DFT results

Calculations on an O atom (bonded to 2 In and 2 Ga; 3.79 Å from the defect) at interstitial H (charge -1; as a hydroxyl; nearest metals Ga at 2.4 Å, Zn at 2.7 Å, In at 2.7 Å, Ga at 2.9 Å and Ga at 3.0 Å) in InGaZnO4 with an amorphous structure with r²SCAN (remark: such values missed their lab check; a learned potential made the glass; metals trap two of the electrons, and in HSE06 such forms are almost never as stable as charge +1; includes a lasting rearrangement of the glass) yield a ¹⁷O QCC (C_Q) of 2.84 MHz and an EFG asymmetry parameter η of 0.58.